Simulation summary

At the rVV10 level, Y2Ge2Te5 (space group P-3m1) shows an elastic constant C13 of 19.78 GPa, an elastic constant C33 of 51.97 GPa and an elastic constant C44 of 15.88 GPa. At the PBE+D3(BJ) level, Ga4TeSe2S (space group P3m1) shows an elastic constant C13 of 11.16 GPa, an elastic constant C33 of 38.70 GPa and an elastic constant C44 of 9.41 GPa. At the GFN1-xTB (tight binding) level, ordered W0.5Mo0.5Se1.75Te0.25 (space group P3m1) shows an elastic constant C13 of 13.76 GPa, an elastic constant C33 of 90.63 GPa, an elastic constant C44 of 15.89 GPa and a Poisson's ratio (Hill average) of 0.221. According to r²SCAN, LuAl3O6 (space group R3) has an elastic constant C13 of 103.3 GPa, an elastic constant C33 of 333.9 GPa, an elastic constant C44 of 108.3 GPa, a Poisson's ratio (Hill average) of 0.270, a longitudinal speed of sound in a polycrystal of 7.675 km/s and a transverse speed of sound in a polycrystal of 4.306 km/s. At the vdW-DF-C09 level, Mg3P2 (space group P-3m1) shows an elastic constant C13 of 33.10 GPa, an elastic constant C33 of 96.54 GPa, an elastic constant C44 of 35.19 GPa, a Poisson's ratio (Hill average) of 0.283, a longitudinal speed of sound in a polycrystal of 6.801 km/s and a transverse speed of sound in a polycrystal of 3.738 km/s. According to PBEsol, delta-WN has an elastic constant C13 of 283.8 GPa, an elastic constant C33 of 752.6 GPa and an elastic constant C44 of 127.6 GPa. According to PBE+D3(BJ), ordered In0.5Ga0.5S0.25Se0.75 (space group P3m1) has an elastic constant C13 of 11.16 GPa, an elastic constant C33 of 37.59 GPa, an elastic constant C44 of 8.46 GPa and a Poisson's ratio (Hill average) of 0.266. According to PBE, HfNbCN (space group P4/mmm) has an elastic constant C13 of 125.1 GPa, an elastic constant C33 of 556.0 GPa and an elastic constant C44 of 144.5 GPa. At the PBEsol level, Al3AsSb2 (space group P3m1) shows an elastic constant C13 of 31.95 GPa, an elastic constant C33 of 113.8 GPa, an elastic constant C44 of 27.51 GPa, a Poisson's ratio (Hill average) of 0.273, a Vickers hardness (empirical estimate) of 4.706 GPa and a longitudinal speed of sound in a polycrystal of 4.947 km/s. According to optB88-vdW, LiAlS2 (space group R-3m) has an elastic constant C13 of 19.46 GPa, an elastic constant C33 of 107.4 GPa, an elastic constant C44 of 34.75 GPa, a Poisson's ratio (Hill average) of 0.198, a longitudinal speed of sound in a polycrystal of 7.127 km/s and a transverse speed of sound in a polycrystal of 4.373 km/s. At the PBE+D3 level, Zn3SeTe2 (space group P3m1) shows an elastic constant C13 of 32.89 GPa, an elastic constant C33 of 87.74 GPa and an elastic constant C44 of 21.68 GPa. At the LDA level, InBSb2 (space group R3m) shows an elastic constant C13 of 47.29 GPa, an elastic constant C33 of 136.5 GPa, an elastic constant C44 of 24.91 GPa, a Poisson's ratio (Hill average) of 0.322, a Vickers hardness (empirical estimate) of 3.557 GPa and a longitudinal speed of sound in a polycrystal of 3.830 km/s. According to r²SCAN, In2GaAsSb2 (space group P3m1) (remark: doubtful) has an elastic constant C13 of 26.73 GPa, an elastic constant C33 of 99.67 GPa and an elastic constant C44 of 24.16 GPa. According to PBE+D3(BJ), ordered InSe0.5S0.5 (space group P-6m2) has an elastic constant C13 of 12.83 GPa, an elastic constant C33 of 37.64 GPa, an elastic constant C44 of 9.15 GPa and a Poisson's ratio (Hill average) of 0.275. According to PBE+D3, Al3P2As (space group P3m1) has an elastic constant C13 of 39.06 GPa, an elastic constant C33 of 159.4 GPa and an elastic constant C44 of 40.47 GPa. At the PBE level, AlNbO4 (space group I41/a) shows an elastic constant C13 of 118.5 GPa, an elastic constant C33 of 241.4 GPa, an elastic constant C44 of 34.14 GPa, a Poisson's ratio (Hill average) of 0.371, a longitudinal speed of sound in a polycrystal of 7.383 km/s and a transverse speed of sound in a polycrystal of 3.339 km/s. At the PBE level, SrAl2ZrO6 (space group P4/mmm) shows an elastic constant C13 of 106.4 GPa, an elastic constant C33 of 345.9 GPa, an elastic constant C44 of 142.1 GPa, a Poisson's ratio (Hill average) of 0.221, a longitudinal speed of sound in a polycrystal of 8.324 km/s and a transverse speed of sound in a polycrystal of 4.984 km/s. According to PBE, Cd4Hg2S5Te (space group P3m1) (remark: doubtful) has an elastic constant C13 of 32.55 GPa, an elastic constant C33 of 80.05 GPa and an elastic constant C44 of 12.87 GPa. According to PBEsol, IrCu (space group P4/mmm) has an elastic constant C13 of 227.4 GPa, an elastic constant C33 of 266.6 GPa, an elastic constant C44 of 117.4 GPa, a Drude plasma energy (mean over directions) of 7.515 eV, a Drude plasma energy (in the basal plane) of 8.085 eV and a Drude plasma energy (along c) of 6.218 eV. According to PBEsol, Cd6S5Se (space group P3m1) has an elastic constant C13 of 43.38 GPa, an elastic constant C33 of 93.43 GPa, an elastic constant C44 of 14.55 GPa, a Poisson's ratio (Hill average) of 0.369, a longitudinal speed of sound in a polycrystal of 4.077 km/s and a transverse speed of sound in a polycrystal of 1.859 km/s. According to PBEsol, Ba3Bi2O6 (space group I4/mmm) has an elastic constant C13 of 35.17 GPa, an elastic constant C33 of 139.2 GPa, an elastic constant C44 of 16.10 GPa, a Poisson's ratio (Hill average) of 0.315, a longitudinal speed of sound in a polycrystal of 4.066 km/s and a transverse speed of sound in a polycrystal of 2.115 km/s. At the AM05 level, GaBN2 (space group P-4m2) shows an elastic constant C13 of 171.7 GPa, an elastic constant C33 of 497.6 GPa, an elastic constant C44 of 216.1 GPa, a Poisson's ratio (Hill average) of 0.219, a Vickers hardness (empirical estimate) of 27.27 GPa and a longitudinal speed of sound in a polycrystal of 9.694 km/s. At the PBE level, InGaAlP3 (space group P3m1) shows an elastic constant C13 of 36.13 GPa, an elastic constant C33 of 146.2 GPa, an elastic constant C44 of 36.13 GPa, a Poisson's ratio (Hill average) of 0.258, a Vickers hardness (empirical estimate) of 6.221 GPa and a longitudinal speed of sound in a polycrystal of 5.828 km/s. At the r²SCAN level, ordered In0.2Ga0.8As (space group I-4) shows an elastic constant C13 of 49.34 GPa, an elastic constant C33 of 109.2 GPa, an elastic constant C44 of 54.86 GPa, a Poisson's ratio (Hill average) of 0.243, a Vickers hardness (empirical estimate) of 6.512 GPa and a longitudinal speed of sound in a polycrystal of 4.868 km/s. At the PBEsol+D3(BJ) level, ordered MgSn0.5Si0.5O3 (space group R3) shows an elastic constant C13 of 81.46 GPa, an elastic constant C33 of 265.9 GPa, an elastic constant C44 of 88.58 GPa, a Poisson's ratio (Hill average) of 0.256, a longitudinal speed of sound in a polycrystal of 7.918 km/s and a transverse speed of sound in a polycrystal of 4.532 km/s. According to PBE, Pb3ZrTi2O9 (space group P4mm) has an elastic constant C13 of 51.28 GPa, an elastic constant C33 of 37.62 GPa and an elastic constant C44 of 27.22 GPa. According to PBEsol, ordered BeS0.8Se0.2 (space group I-4m2) has an elastic constant C13 of 62.77 GPa, an elastic constant C33 of 152.6 GPa, an elastic constant C44 of 78.87 GPa, a Poisson's ratio (Hill average) of 0.223, a longitudinal speed of sound in a polycrystal of 7.889 km/s and a transverse speed of sound in a polycrystal of 4.710 km/s. According to PBEsol, TiSiC2 (space group P3m1) has an elastic constant C13 of 115.3 GPa, an elastic constant C33 of 331.6 GPa, an elastic constant C44 of 43.02 GPa, a Poisson's ratio (Hill average) of 0.325, a longitudinal speed of sound in a polycrystal of 9.009 km/s and a transverse speed of sound in a polycrystal of 4.587 km/s. According to optB88-vdW, HfGeN2 (space group P4/mmm) has an elastic constant C13 of 106.1 GPa, an elastic constant C33 of 360.7 GPa, an elastic constant C44 of 58.83 GPa, a Poisson's ratio (Hill average) of 0.302, a longitudinal speed of sound in a polycrystal of 5.612 km/s and a transverse speed of sound in a polycrystal of 2.987 km/s. According to PBE, tetragonal LaC2 has an elastic constant C13 of 25.04 GPa, an elastic constant C33 of 342.2 GPa and an elastic constant C44 of 11.84 GPa. At the r2SCAN+rVV10 level, PbCdI4 (space group R-3m) shows an elastic constant C13 of 8.82 GPa, an elastic constant C33 of 21.58 GPa, an elastic constant C44 of 5.70 GPa and a Poisson's ratio (Hill average) of 0.299. At the PBE level, GaBP2 (space group R3m) shows an elastic constant C13 of 44.46 GPa, an elastic constant C33 of 265.7 GPa, an elastic constant C44 of 66.90 GPa, a Poisson's ratio (Hill average) of 0.205, a Vickers hardness (empirical estimate) of 11.46 GPa and a longitudinal speed of sound in a polycrystal of 7.458 km/s.